First-principles data

V_O defect in the interface region of a-SiO2 on a-InGaZnO4, interface model 2, 1.8 Å into the amorphous SiO2 from interface 1, total charge 0, reaction: Si-Si + NH3 → Si-NH2 + H-Si; HISS (remark: one path at one site in one model; may include a change elsewhere in the stack; not checked against measurements); reaction energy (final less initial state) -2.54 eV
low-density amorphous structure of InGaZnO4 at 5.24 grams per cubic centimetre, In atom (neighbours O at 2.09, 2.11, 2.12, 2.17 and 2.22 Å; nearest metal In at 3.11 Å; 2.29 Å from the defect) at an O vacancy (charge +1; the missing O was bonded to 2 In and 1 Ga; nearest metals Ga at 1.8 Å, In at 2.3 Å, In at 2.4 Å, Ga at 3.2 Å and In at 3.4 Å); r²SCAN (remark: a learned potential made the glass; this form is never the stable one in HSE06); net s spin on the atom (in its PAW sphere) 0.003 electrons; net p spin on the atom (in its PAW sphere) 0.002 electrons; net d spin on the atom (in its PAW sphere) 0.003 electrons
4H-SiC, Sc on the C site, on the 2b site with 4 Si neighbours at a mean 1.88 Å, with the pure elements as reservoirs; r²SCAN with HSE06 band edges (remark: not converged with the cell's size; not checked against measurements); formation energy with Fermi level in mid gap 7.45 eV; most stable charge with Fermi level in mid gap 1 e
P21/c monoclinic phase of Hf0.5Zr0.5O2 with Ga dopants at 6.25% of cation sites and charge-neutralizing O vacancies at 1.56% of sites, clamped to the polar phase's (001) plane at +1% biaxial strain, in its own lowest orientation, one quasi-random Hf15Zr15Ga2O63 cell; r²SCAN (remark: not checked against measurements); theoretical band gap (counting any defect levels) 4.26 eV
amorphous phase of In-Ga-Zn-O with 5:1:6 cation stoichiometry, In atom (bonded to 6 O; 2.61 Å from the defect) at interstitial H (charge -1; as a hydroxyl; nearest metals In at 2.6 Å, In at 2.7 Å, In at 2.7 Å, Zn at 2.8 Å and Ga at 2.9 Å); r²SCAN (remark: such values missed their lab check, which had only other elements; a learned potential made the glass; metals trap two of the electrons, and in HSE06 such forms are almost never as stable as charge +1; includes a lasting rearrangement of the glass); quadrupole coupling C_Q of ¹¹⁵In 138 MHz; field-gradient asymmetry η 0.08
alpha-quartz SiO2 [P3221], interstitial H, in its lowest form at each charge; HSE (remark: not checked against measurements); lowest principal value of the elastic dipole (positive if it expands the crystal) (charge -1, Fermi level at the valence band top) -3.0 eV; middle principal value of the elastic dipole (positive if it expands the crystal) (charge -1, Fermi level at the valence band top) 5.9 eV; highest principal value of the elastic dipole (positive if it expands the crystal) (charge -1, Fermi level at the valence band top) 8.7 eV
F absorbed interstitially just under the Si-terminated TaSi2(10-12) surface, 1.0 F atoms/nm², most stable site up to 2.15 Å deep; r²SCAN+rVV10 on rescaled rev-vdW-DF2 geometries (remark: the same calculation in rev-vdW-DF2 missed its lab check on pure metals; a host atom moved far off its site); absorption energy (F taken from gaseous HF minus ½ H2, negative if exothermic) 1.93 eV; energy relative to F on the surface 3.24 eV
amorphous TiO2 with 4.1×10¹⁴ OH/cm², reaction MoCl5 → MoCl4* + Cl* at a full inhibitor layer of (dimethylamino)trimethylsilane (bound by SiMe3(NMe2) + H* → SiC3H9* + C2H7N; 3.4 per nm²), less one molecule per cell,, 1.46 nm² cell, gas at 10 Pa; transition-state theory on r²SCAN+rVV10 (remark: not checked against measurements; from a constrained structure, not a true saddle; one patch of a glass that a learned potential made; with estimated vibrations); log10 of the prefactor of the reaction from the adsorbed state in s⁻¹ (400 °C) 13.2; log10 of the rate constant of the reaction from the adsorbed state in s⁻¹ (400 °C) 11.1